Within optB88-vdW//rev-vdW-DF2, BH* → B* + H* on Ru(10-11) (remark: not checked against measurements) is found to have an energy change of the surface reaction, each species adsorbed on its own of -0.36 eV.